InGaZnO$_4$ in the amorphous phase, Zn atom (bonded to 4 O; 2.93 Å from the defect) at interstitial H (charge +1; as a hydroxyl; nearest metals Zn at 2.4 Å, Ga at 2.5 Å, In at 2.8 Å, In at 2.9 Å and Zn at 2.9 Å) by DFT (r2SCAN) (remark: not checked against measurements; a learned potential made the glass; includes a lasting rearrangement of the glass; without the cell's charged background, about 0.2 eV higher per unit of positive charge; with the core hole its sign may differ) => initial-state Zn 1s binding-energy shift (relative to its element's mean in the defect-free film) -0.03 eV, initial-state Zn 1s binding-energy shift (relative to the same atom without the defect) 0.07 eV
a-In-Zn-O (cation ratio In:Zn = 1:3), Zn atom (bonded to 4 O; 3.73 Å from the defect) at an O vacancy holding one H (charge +1; as H on metal; the missing O was bonded to 1 In and 3 Zn; nearest metals Zn at 1.9 Å, Zn at 1.9 Å, Zn at 2.5 Å, In at 2.7 Å and In at 3.3 Å) by DFT (r2SCAN) (remark: not checked against measurements; a learned potential made the glass; the structure isn't a minimum in HSE06; without the cell's charged background, about 0.2 eV higher per unit of positive charge; with the core hole its sign may differ) => initial-state Zn 1s binding-energy shift (relative to its element's mean in the defect-free film) -0.22 eV, initial-state Zn 1s binding-energy shift (relative to the same atom without the defect) -0.13 eV
amorphous In-Ga-Zn oxide (In:Ga:Zn = 5:1:6), Zn atom (bonded to 4 O; 2.27 Å from the defect) at an O vacancy holding two H (charge +2; as one H on metal and a hydroxyl; the missing O was bonded to 1 In and 3 Zn; nearest metals Zn at 1.8 Å, In at 2.0 Å, Zn at 2.4 Å, Zn at 2.4 Å and In at 3.6 Å) by DFT (r2SCAN) (remark: not checked against measurements; a learned potential made the glass; includes a lasting rearrangement of the glass; without the cell's charged background, about 0.2 eV higher per unit of positive charge; with the core hole its sign may differ) => initial-state Zn 1s binding-energy shift (relative to its element's mean in the defect-free film) 0.16 eV, initial-state Zn 1s binding-energy shift (relative to the same atom without the defect) 0.15 eV